First-principles data

crystal; symmetry; method; result
BeK2Cs2P2; R-3m, no. 166; r2SCAN+rVV10; "nearest neighbours (Be–P) 1.98 Å; nearest neighbours (K–P) 3.40 Å; nearest neighbours (Cs–P) 3.57 Å"
C10H10N8; P21/c, no. 14; r2SCAN+rVV10; "nearest neighbours (H–N) 1.01 Å; nearest neighbours (C–H) 1.09 Å; nearest neighbours (C–N) 1.32 Å"